Calculated properties

tetragonal K2CuBr2Cl2 [I4/mmm, No. 139] by r2SCAN+rVV10 → density 3.33 g cm⁻³, formation energy with respect to competing phases 0 meV per atom, atomisation energy per atom 3.15 eV per atom, density of states at the Fermi energy 0.17 per eV per atom
tetragonal Ca5Pt2Cd [I4/mcm, No. 140] by DFT (r2SCAN) → density 5.22 g cm⁻³, atomisation energy per atom 3.57 eV per atom, density of states at the Fermi energy 0.42 per eV per atom
rhombohedral LiMgF3 [R3c, No. 161] by DFT-PBE → density 2.82 g cm⁻³, atomisation energy per atom 4.60 eV per atom
Al2Ge2O7 [P-31m] by r2SCAN+rVV10 → density 3.76 g cm⁻³, formation energy with respect to competing phases 113 meV per atom, atomisation energy per atom 5.69 eV per atom
beta-silylpotassium by DFT-PBE → density 1.41 g cm⁻³, formation energy with respect to competing phases 23 meV per atom, atomisation energy per atom 2.58 eV per atom
Cs2CaThO4 [Pnnm] by DFT (r2SCAN) → density 6.29 g cm⁻³, formation energy with respect to competing phases 22 meV per atom, atomisation energy per atom 5.40 eV per atom
Sr4MnO5 [Cmcm] by DFT (r2SCAN) → density 4.96 g cm⁻³, formation energy with respect to competing phases 53 meV per atom, atomisation energy per atom 5.20 eV per atom, density of states at the Fermi energy 0.06 per eV per atom
AgNiF6 [P-1] by r2SCAN+U → density 4.82 g cm⁻³, formation energy with respect to competing phases 33 meV per atom